Simulation summary

Q: What does r2SCAN give for intermetallic PaRuGa2 in P21/m?
A: The unscreened plasma energy of free electrons is 2.97 eV, the least unscreened plasma energy over polarisations is 2.13 eV, the lowest plasmon is 17.32 eV, the sunlight absorbed by an opaque piece is 46 %, the daylight through a 10 nm film is 16 % and the width of hyperbolic range is 0.00 eV.

Q: What does r2SCAN give for Zr4SnSb7 (zirconium tin antimonide) in Pm (remark: metallic, and in good metals electrons carry most of the heat)?
A: The bulk over shear modulus is 1.56, the longitudinal sound speed is 4.70 km/s, the transverse sound speed is 2.76 km/s, the mean sound speed is 3.06 km/s, the Debye temperature is 315 K and the minimum lattice thermal conductivity is 0.68 W/(m K).

Task: estimate the r2SCAN result for intermetallic Y2CoIr in Fm-3m.
Answer: absorption of a small sphere in water (400 to 700 nm) 16 μm²/μm³ and absorption of a small sphere in water (700 to 1350 nm) 5.5 μm²/μm³

Q: What does r2SCAN give for RbLiPuO3 in P21/m?
A: The sizes of spin moments (with spin-orbit coupling, Pu) is 3.33 μB and the net spin moment (with spin-orbit coupling) is 3.85 μB per formula unit.

Q: What does r2SCAN give for CoC4N6 in Pnnm?
A: The magnetisation is 0.22 T.

Task: estimate the r2SCAN result for La2Ni3AuGe4 in P-4m2.
Answer: plasma frequency 4.53 eV, rms Fermi velocity 5.42 ×10⁵ m/s, resistivity times mean free path 13.3 ×10⁻¹⁶ Ω m², lowest plasma frequency 3.71 eV, highest plasma frequency 4.89 eV and resistivity times mean free path along best axis 11.3 ×10⁻¹⁶ Ω m²

Q: What does r2SCAN give for intermetallic GdYPt2Ga4 in Amm2?
A: The electrons per atom (filled shells, Gd 5d) is 2.2, the band centre from the Fermi level (filled shells, Gd 5d) is -2.79 eV, the electrons per atom (filled shells, Gd 4f) is 7.1, the band centre from the Fermi level (filled shells, Gd 4f) is -5.20 eV, the electrons per atom (filled shells, Y 4d) is 2.1 and the band centre from the Fermi level (filled shells, Y 4d) is -2.71 eV.

Task: estimate the r2SCAN result for BaSnGe in P3m1.
Answer: volume 32.0 Å³/atom

Q: What does r²SCAN+U+rVV10 give for KPbVCl6 in P312?
A: The site moments (V) is 1.77 μB.

Q: What does HSE06 give for SrAgScTe3 (strontium silver scandium telluride) in Pnma?
A: The calculated band gap is 1.14 eV.

Q: What does r²SCAN+rVV10 give for W3MoSe4S4 in P-6m2?
A: The mean Bader charge (W) is 1.37 e, the mean Bader charge (Mo) is 1.03 e, the mean Bader charge (Se) is -0.54 e and the mean Bader charge (S) is -0.74 e.

Q: What does r2SCAN give for Ag3PdF8 in R-3m?
A: The electrons per atom (filled shells, Ag 4d) is 9.6, the band centre from the Fermi level (filled shells, Ag 4d) is -1.81 eV, the electrons per atom (filled shells, Pd 4d) is 7.7, the band centre from the Fermi level (filled shells, Pd 4d) is -4.48 eV, the electrons per atom (filled shells, F 2p) is 5.6 and the band centre from the Fermi level (filled shells, F 2p) is -4.37 eV.

Task: estimate the r2SCAN result for intermetallic ScMg2Pt2 in Pmmn.
Answer: width of hyperbolic range 0.00 eV and mean interband ε2 from 800 to 2500 nm 42

Task: estimate the r2SCAN result for V3GaCN in P-3m1.
Answer: volume 10.9 Å³/atom

Task: estimate the r2SCAN result for EuTaO4 in P2/c.
Answer: mean electron effective mass 33.00 m_e

Q: What does r2SCAN give for AgMn2Se4 (silver manganese selenide) in Fd-3m?
A: The volume is 22.2 Å³/atom.